Computed values

At the one-shot HSE06 on r²SCAN+rVV10 orbitals and geometries level, a freestanding ZrO2 membrane with (001) faces and 6 cation layers, derived from the monoclinic P21/c polymorph (εxx = εyy = -1.5%, clean slab) (remark: not checked against measurements) shows a specific surface energy (mean of both faces, relative to the equally strained crystal) of 1.42 J/m², a formation energy from unstrained monoclinic (P21/c) bulk of 398.2 meV per cation and a bulk energy difference ΔE (equally strained parent crystal minus unstrained monoclinic P21/c) of 14.6 meV per cation.